Within DFT (PBEsol), a 2D form of arsenic triselenide (As<sub>2</sub>Se<sub>3</sub>) is found to have an ionization energy of 5.14 eV.
Within DFT (PBEsol), Ga<sub>2</sub>Sc<sub>2</sub>YN<sub>5</sub> (#71) is found to have a mean electron effective mass of 0.35 m_e.
BaSrZr2O6 (Imm2) was studied in MACE-MPA-0 (machine-learned potential) (remark: without LO-TO splitting), where its highest zone-center phonon frequency equals 741 cm-1.
Within DFT (PBEsol), rhombohedral barium titanate ([0001] axis strained uniaxially by -0.8%) (remark: doubtful) is found to have a hole mass (harmonic mean over directions) of 1.299 m_e.